{"compound": "clean Cu(111)", "system": "P atom (bonded to 3 C, and to Cu of the surface) of intact adsorbed PMe3, coverage = 1.14/nm2", "method": "RPBE ΔSCF on r2SCAN+rVV10 geometries", "remark": "not checked against measurements", "core-level P 2p3/2 binding-energy shift (relative to P bonded to 3 C in gaseous PMe3, after adding the adsorbate-free surface's work function) [eV]": -0.28}